First-principles data

We ran strained cells' stresses (r²SCAN+rVV10) on ZrGeTe4 (Cmc21) (temperature: 600, bands: hse06, carriers: electrons, doping: 19) and found that its longitudinal elastic constant supplied to AMSET is 55 GPa. We ran strained cells' stresses (r²SCAN) on tetragonal rubidium monogermanide (I41/acd) and found that its longitudinal elastic constant supplied to AMSET is 29 GPa. When tetragonal La2PbS4 (I-42d) is calculated with strained cells' stresses (r²SCAN), the longitudinal elastic constant supplied to AMSET is 108 GPa. When Ag2BeGeO4 (I-4) is calculated with strained cells' stresses (r²SCAN), the longitudinal elastic constant supplied to AMSET is 173 GPa. When BaSn3S4 (P21/c) (temperature: 900, bands: hse06, carriers: holes, doping: 19) is calculated with strained cells' stresses (r²SCAN+rVV10), the longitudinal elastic constant supplied to AMSET is 59 GPa. We ran strained cells' stresses (r²SCAN+rVV10) on 3R-molybdenum(IV) telluride (R3m) (temperature: 900, bands: hse06, carriers: holes, doping: 19) and found that its longitudinal elastic constant supplied to AMSET is 75 GPa. We ran strained cells' stresses (r²SCAN) on tetragonal bismuth oxyselenide (I4/mmm) and found that its longitudinal elastic constant supplied to AMSET is 123 GPa. When rock-salt ScN (Fm-3m) is calculated with strained cells' stresses (r²SCAN), the longitudinal elastic constant supplied to AMSET is 438 GPa.